Simulation summary

When RbBrF6 (R-3m) (on the lattice of KBrF6) is calculated with HSE, the calculated smallest valence-to-conduction band gap at the same k-point is 5.369 eV.
When TiZrCrRu (No. 99) is calculated with MACE-MPA-0 (machine-learned potential), the heat of formation is -0.3 eV atom⁻¹.